Computed values

CIn4Cl6O (R3m)
functional: LDA
remark: doubtful
hole mass (harmonic mean over directions): 1.090 m_e

LuAgMo2O8 (P-3m1)
functional: PBEsol
remark: without LO-TO splitting
top optical phonon: 960 cm⁻¹

AgLiMnAsTe4 (I-4)
functional: r2SCAN
lattice constant a: 6.429 Å
lattice constant c: 12.13 Å
density: 5.004 g/cm³
mean distance to the nearest neighbour: 2.708 Å

ScSiSe3 (R-3), +4.5% biaxial strain in the (0001) plane, other dimensions held
functional: PET-MAD-S 1.6+D3(BJ) (machine-learned potential)
energy relative to the unstrained cell: 37.37 meV/atom
mean in-plane stress, positive in tension: 5.129 GPa

W2Ru5 (R-3m)
functional: HSE06
density of states within about 0.2 eV of the Fermi level: 0.856 states/eV per atom

Sc6CoNi (Pmmm), +2.4% uniaxial strain along [010]
functional: BEEF-vdW
calculated band gap: 0.00 eV

Fe7Ni (Pmmm), +1% biaxial strain in the (100) plane
functional: PBEsol
density of states within about 0.2 eV of the Fermi level: 1.148 states/eV per atom
spin polarisation near the Fermi level: -13.57 %
largest spin moment on one atom: 2.568 μB
energy relative to the unstrained cell: 1.141 meV/atom
mean in-plane stress, positive in tension: 1.955 GPa

Co2Mn3 (C2/m)
functional: PBEsol
remark: not the ground state; doubtful
mean distance from the Mn site to its 12 nearest neighbours: 2.436 Å

IrSnSe4 (P2/m)
functional: rev-vdW-DF2
volume: 22.9 Å³ per atom

ordered Ba0.25Ca0.75O (Pm-3m)
functional: HSE06
calculated smallest direct gap: 3.865 eV
shear modulus (Hill average): 60.10 GPa
Young's modulus (Hill average): 150.2 GPa
elastic constant C11: 180.9 GPa
elastic constant C12: 59.67 GPa
elastic constant C44: 59.75 GPa

BaYCu2Ge2 (P-3m1)
functional: PET-OMat-S (machine-learned potential)
lowest optical phonon at the zone centre (negative if imaginary): 65.11 cm⁻¹

Fe2CoPt (I4/mmm)
functional: r2SCAN
remark: doubtful: it includes the strain energy of another functional's geometry
energy of formation: -0.13 eV per atom

SrAu4Bi4 (I4/m)
functional: r2SCAN+SOC
density of states within about 0.2 eV of the Fermi level: 0.292 states/eV per atom

CuRuFeAl (F-43m)
functional: PBEsol
bulk modulus: 188 GPa

α-cristobalite SiO2
functional: r2SCAN
energy relative to the P6222 structure: -2.04 meV/atom

CdPbP2 (P-4m2)
functional: r2SCAN
energy of formation: 0.03 eV per atom

ZrC12 (Fm-3m)
functional: TM
density of states within about 0.4 eV of the Fermi level: 0.443 states/eV per atom

Ta4AlSn (I422)
functional: MACE-MPA-0 (machine-learned potential)
energy of formation: 0.03 eV per atom

MnFeGe (Pmmn), at 4 GPa
functional: HSE06
net moment: 2.29 μB per atom

CH3N3O2Se (P-1)
functional: HSE06+D3(BJ)
calculated smallest direct gap: 5.038 eV
hole mass (harmonic mean over directions): 3.406 m_e

In3AlNP3 (P3m1)
functional: rev-vdW-DF2
calculated band gap: 0.00 eV

Cs2K2ZnBi2 (R-3m)
functional: PBE0
calculated smallest direct gap: 1.933 eV

SnH2Br2 (C2/c)
functional: HSE06+D3
volume: 25.5 Å³ per atom

Au3Cu (Pm-3m), +1% biaxial strain in the (111) plane
functional: PET-MAD-S 1.6 (machine-learned potential)
energy relative to the unstrained cell: 1.386 meV/atom
mean in-plane stress, positive in tension: 1.304 GPa

Nb2BiS6 (C2/m)
functional: MACE-MPA-0 (machine-learned potential)
remark: doubtful: it relaxed to a cell whose proportions differ from the given one's by over 8%
volume: 24.4 Å³ per atom

C6H10Br2HgN2S4 (P-1), at 1.5 GPa
functional: rVV10
hole mass (harmonic mean over directions): 2.485 m_e

Mg4ZrAg5 (P4/mmm)
functional: HSE06
remark: doubtful: it includes the strain energy of another functional's geometry
energy of formation: -0.17 eV per atom

K2NiCl5 (I4mm)
functional: LDA
volume: 23.9 Å³ per atom

Mg5Cd (Amm2)
functional: PBEsol
energy of formation: -0.04 eV per atom

Hf2VMoN2 (Amm2)
functional: r2SCAN+rVV10
density of states within about 0.2 eV of the Fermi level: 0.643 states/eV per atom

ScAsTe (P4/nmm)
functional: HISS
volume: 22.0 Å³ per atom

La2NiFeSi4 (Amm2)
functional: PBEsol
volume: 17.6 Å³ per atom